{"compound": "YMnBi2", "space_group": "P4/nmm", "method": "DFT-r2SCAN", "incompressibility [GPa]": 60}
{"compound": "Gd3SbO7", "space_group": "Cmcm, orthorhombic", "method": "DFT-HSE06", "calculated E_g (direct) [eV]": 4.94}
{"compound": "Si39BC39As", "space_group": "P1", "method": "DFT-r2SCAN", "modulus of elasticity [GPa]": 459}
{"compound": "realgar (tetraarsenic tetrasulfide)", "space_group": "P2_1/c, monoclinic", "method": "DFT-HSE06", "calculated E_g (direct) [eV]": 2.35}
{"compound": "Tl2Ag2HfTe4", "space_group": "P4_2/mcm, tetragonal", "method": "r2SCAN+rVV10", "E_form [eV per atom]": -0.4}
{"compound": "Ta21Se4S3", "space_group": "Cm, monoclinic", "method": "DFT-r2SCAN", "E_form [eV per atom]": -0.4}
{"compound": "Sm2Zr2O7", "space_group": "Fd-3m", "method": "DFT-HSE06", "remark": "4f levels left out", "calculated energy gap [eV]": 4.8}
{"compound": "Cu2ZnSiTe4", "space_group": "I-4", "method": "HSE06 with spin-orbit coupling", "calculated energy gap [eV]": 1.1, "observed": "Cu2ZnSiTe4 (stannite, I-42m): band gap 1.47 eV (300 K, direct)"}
{"compound": "BaHgTe2", "space_group": "I4/mcm, tetragonal", "method": "G0W0 from r2SCAN (with r2SCAN's spin-orbit coupling added)", "calculated spin-orbit-corrected G0W0 minimum direct gap [eV]": 1.40, "calculated difference between the direct and fundamental band gaps (G0W0+SOC) [eV]": 0.36}
{"compound": "KLaTe2", "space_group": "R-3m, rhombohedral", "method": "r2SCAN+rVV10", "incompressibility [GPa]": 29}
{"compound": "Sr8Ag7Cu(AsO4)8", "space_group": "C2, monoclinic", "method": "an optimally tuned hybrid with spin-orbit coupling", "calculated energy gap [eV]": 3.9}
{"compound": "NbNi4IrCuTe2", "space_group": "C2/m, monoclinic", "system": "element: Cu", "method": "r2SCAN, with a core hole", "average Cu 2p3/2 binding energy (core-hole method) [eV]": 932.93, "largest Cu 2p3/2 core-level shift between any two sites [eV]": 0.00}